DFT (LDA) predicts that the (0 0 1) surface plane of BaIr$_{4}$Si$_{4}$ (I4/m) (8.2 Å film) has a work function Φ of 4.37 eV. DFT-PBEsol gives the (0 1 0) surface plane of Nb$_{8}$Ge (Fmmm) (9.7 Å film) a work function Φ of 4.08 eV. DFT (LDA) predicts that the (1 0 0) surface plane of Hf$_{4}$RhPd (Cmmm) (9.2 Å film) has a work function Φ of 3.79 eV. DFT (r2SCAN) gives the (100) surface of RhPd2Cu5 (I4/mmm) (7.6 Å film) a work function Φ of 4.87 eV. rMS-RPBEl predicts that the (1 1 0) surface plane of Ir$_{4}$RhAl$_{5}$ (P4/mmm) (6.3 Å film) has a work function Φ of 4.96 eV. DFT-PBEsol predicts that the (1 1 0) surface plane of Ti$_{6}$N$_{5}$ (C2/m) (4.3 Å film) has a work function Φ of 3.34 eV. vdW-DF-cx predicts that the (1 1 0) surface plane of AuSnBi (F$\bar{4}$3m) (12.1 Å film) has a work function Φ of 4.29 eV. HISS predicts that a (010) surface slab of La$_{2}$YRhPd$_{2}$Sn$_{3}$ (about 13 Å thick ({10-10} on the underlying hexagonal axes)) has a work function Φ of 2.66 eV.